DFT results

Calculations on GaInMg5 (P4/mmm, tetragonal) with DFT-r2SCAN yield a L* of 89, an a* (CIELAB colour) of 3, a CIELAB b* of -2 and a metric chroma C*_ab of 4.